Computed values

Crystal & Space group & Functional & Lowest direct exciton energy (G0W0+BSE) [eV] & Calculated exciton binding energy E$_{b}$ accounted for in the optical band gap [eV] \\
\hline
tetragonal Sr$_{2}$BeSi$_{2}$O$_{7}$ & P$\bar{4}$2$_{1}$m & G0W0 with the Bethe-Salpeter equation (from r2SCAN) & 7.58 & 0.79 \\